DFT results

[r2SCAN+U] CrFeGaO4 in P4122: modulus of rigidity = 82 GPa, E-modulus = 217 GPa
[r2SCAN] Pb2TiGeO6 in Fm-3m: modulus of rigidity = 107 GPa, E-modulus = 273 GPa
[PBEsol] Ag5Al4Cd3 in P-6m2: modulus of rigidity = 35 GPa, E-modulus = 93 GPa
[r2SCAN] Hf2Ta2C3 in C2/m: modulus of rigidity = 157 GPa, E-modulus = 384 GPa
[r2SCAN+rVV10] LiMgScTe3 in P6322: modulus of rigidity = 31 GPa, E-modulus = 78 GPa
[r2SCAN+rVV10] BaBiGeIMg3 in P-3m1: modulus of rigidity = 16 GPa, E-modulus = 41 GPa
[r2SCAN] AgSe2Zr4 in I4/mmm: modulus of rigidity = 37 GPa, E-modulus = 91 GPa
[r2SCAN] Ti8Mo3N12 in C2/m: modulus of rigidity = 178 GPa, E-modulus = 438 GPa